| formula | symmetry | case | functional | remark | defect formation energy [eV] |
|---|---|---|---|---|---|
| ordered W0.5Mo0.5S2 | P-6m2, #187 | neutral point defect V_S (next to 3 Mo), under +2% of biaxial strain in the (0001) plane, 24-atom cell, from the pure elements | SevenNet-0+D3(BJ) (machine-learned potential) | - | 3.26 |
| ordered Ge0.5Si2.5N4 | Pm, #6 | neutral point defect V_Si (site 3 of 5), 28-atom cell, from the pure elements | DFT-PBEsol | - | 11.78 |
| hexagonal GaP | - | neutral point defect V_Ga, 36-atom cell, Ga-rich | DFT-PBEsol | - | 4.20 |
| Au2Pb | I41/amd, #141 | neutral point defect V_Pb, under -0.8% of biaxial strain in the (001) plane, 24-atom cell, Pb-rich | MACE-MPA-0 (machine-learned potential) | - | 0.40 |
| N3NaSi2 | Cm, #8 | neutral point defect V_N (5-fold site), 36-atom cell, from the pure elements | DFT (r2SCAN) | doubtful | 5.29 |
| ordered Cd0.5Zn0.5GeO3 | R3, #146 | neutral point defect V_Zn, 40-atom cell, from the pure elements | WC | doubtful: it includes the strain energy of another functional's geometry | 6.09 |
| ordered Hf0.5Zr0.5GeO4 | I-4, #82 | neutral point defect V_Ge (site 1 of 2), 24-atom cell, from the pure elements | vdW-DF-C09 | doubtful: it includes the strain energy of another functional's geometry | 10.80 |
| WMoS2Se2 | P-6m2 | neutral Se interstitial, 24-atom cell, from the pure elements | DFT (LDA) | - | 4.17 |
| ordered Sc0.5In0.5N | R-3m, #166 | neutral point defect V_N (next to 3 In and 3 Sc), 32-atom cell, from the pure elements | DFT (LDA) | doubtful: it includes the strain energy of another functional's geometry | 2.81 |
| O2Rb2Sn | P212121, #19 | neutral point defect V_O (4-fold site), 40-atom cell, from the pure elements | DFT-PBE | - | 3.76 |
| MoSSe | P3m1, #156 | neutral point defect V_Se (site 4 of 4), 36-atom cell, from the pure elements | PET-OMat-S+D3(BJ) (machine-learned potential) | - | 2.98 |
| ordered W0.5Mo0.5Ge0.5Si1.5 | Amm2, #38 | neutral point defect V_W, 36-atom cell, from the pure elements | PET-OMat-S (machine-learned potential) | - | 3.15 |
| KFeF3 | I4/mcm | neutral F vacancy (site 2 of 2), 30-atom cell, from the pure elements | DFT-PBEsol | - | 5.11 |
| RhCd2 | P4/mmm | neutral Cd-on-Rh antisite, under -0.8% of biaxial strain in the (001) plane, 24-atom cell, Cd-rich | DFT-PBEsol | - | 0.36 |
| ordered Ta0.5Nb0.5P | Cm, #8 | neutral point defect P_Ta (site 1 of 3), 36-atom cell, from the pure elements | DFT (r2SCAN) | - | 4.57 |
| ordered Mg0.5Zn0.5H2O2 | - | neutral point defect V_H (site 1 of 2) in a sheet, 20-atom cell, from the pure elements | DFT (LDA) | doubtful: it includes the strain energy of another functional's geometry | 3.16 |
| AlIn2N7Sc4 | R3m, #160 | neutral point defect In_Sc (site 2 of 4), 42-atom cell, from the pure elements | DFT-PBEsol | doubtful: it includes the strain energy of another functional's geometry | 4.73 |
| Al5GaSb6 | Pm, #6 | neutral point defect V_Sb (site 6 of 6), 24-atom cell, from the pure elements | DFT-PBEsol | - | 3.21 |
| ordered Ge0.5Si0.5O2 | P21, #4 | neutral point defect F_i, 24-atom cell, from the pure elements | LAK | doubtful: it includes the strain energy of another functional's geometry | 0.10 |
| K2TaNbO6 | Fm-3m | neutral Ta vacancy, 40-atom cell, from the pure elements | DFT-PBEsol | - | 17.84 |
| tetragonal rutile O2Sn | - | neutral point defect O_i, 24-atom cell, Sn-rich | PET-OMAD-S (machine-learned potential) | - | 4.88 |
| ordered Sn0.75Si1.25GeC | P3m1, #156 | neutral point defect V_Ge (site 4 of 4), 48-atom cell, from the pure elements | DFT (LDA) | doubtful: it includes the strain energy of another functional's geometry | -1.24 |
| SnGe3SeTe3 | P1 | neutral Sn-on-Ge antisite (site 1 of 3), under -1% of biaxial strain in the (001) plane (on the ordered crystal's own axes), 32-atom cell, from the pure elements | DFT-PBE | doubtful | -0.20 |
| Cs2CuF6 | Fm-3m, #225 | neutral point defect V_Cs, 36-atom cell, from the pure elements | PET-OMat-S (machine-learned potential) | - | 6.23 |
| ordered In0.25Ga0.25Al0.5N | Cm, #8 | neutral point defect V_Ga (site 1 of 2), 32-atom cell, from the pure elements | DFT-PBEsol | - | 7.43 |
| Al3Ga3PSb5 | P3m1, #156 | neutral point defect V_Sb (site 1 of 5), 36-atom cell, from the pure elements | DFT-PBEsol | doubtful: it includes the strain energy of another functional's geometry | 2.39 |
| zinc-blende BeSe | F-43m | neutral Li interstitial, 32-atom cell, Be-rich | DFT-PBEsol | doubtful | 1.49 |
| ordered LaMg0.75Zn0.25 | Im-3m, #229 | neutral point defect V_La, 32-atom cell, from the pure elements | DFT-PBE | - | 1.81 |
| C2NbSi | R3m, #160 | neutral point defect Cu_i, 28-atom cell, from the pure elements | DFT-PBE | - | 1.40 |
| CdZn2In2O6 | R3m | neutral In-on-Cd antisite, 44-atom cell, from the pure elements | DFT (r2SCAN) | - | -0.76 |
| Sc4InN5 | C2/m | neutral O interstitial, 30-atom cell, from the pure elements | MACE-MPA-0 (machine-learned potential) | - | 1.12 |
| GaAl4P5 | Cm | neutral P vacancy (site 2 of 5), 30-atom cell, from the pure elements | PET-OMat-S (machine-learned potential) | - | 3.67 |